| formula | system | method | remark | result |
|---|---|---|---|---|
| transition state for diffusion of P into the Si/Ti-terminated C54-TiSi2(131) surface | axes a < b < c, 1.4 P atoms/nm², between its most stable site on the surface and that up to 2.15 Å deep | rev-vdW-DF2 | the saddle leads to a state with a displaced host atom | max. host atom displacement 1.24 angstrom; E_strain(host) 3.59 eV |
| O absorbed interstitially just under the Si-terminated TaSi2(10-12) surface | weakest-bound O at 9.8 atoms/nm² (10/cell), most stable site at 2.15–4.3 Å depth, others still adsorbed | rev-vdW-DF2 | - | maximum host-atom displacement induced by all O atoms in the cell 1.23 angstrom; host-lattice strain energy per cell due to all O atoms 5.81 eV |
| atomic nitrogen occupying a subsurface interstice of aluminum/nickel-terminated NiAl(110) | 7 N adatoms per cell (10.0 nm⁻²), the most weakly bound one moved to its preferred subsurface site no deeper than 2.15 Å while the rest remain adsorbed | rev-vdW-DF2 | the layer reconstructs the surface, and other reconstructions may be lower | maximum host-atom displacement induced by all N atoms in the cell 1.92 angstrom; host-lattice strain energy per cell due to all N atoms 6.77 eV |
| transition state for F diffusion into Ni/Si-terminated NiSi(111) | axes b < a < c, the most weakly bound atom of an adsorbed layer of 10.4 F atoms/nm² (8 per cell), with the others left on the surface, between its most stable site up to 2.15 Å deep and that 2.15 to 4.3 Å deep | rev-vdW-DF2 | the saddle leads to a state with a displaced host atom | maximum host-atom displacement induced by all F atoms in the cell 0.86 angstrom; host-lattice strain energy per cell due to all F atoms 4.00 eV |
| interstitial P in the subsurface region of the Mo/Si-terminated tetragonal MoSi2(110) surface | 1.9 P nm⁻², minimum-energy site for 2.15 Å ≤ depth ≤ 4.3 Å | rev-vdW-DF2 | metastable, as a structure with a displaced host atom lies over 1 eV lower | max. host atom displacement 1.16 angstrom; E_strain(host) 5.09 eV |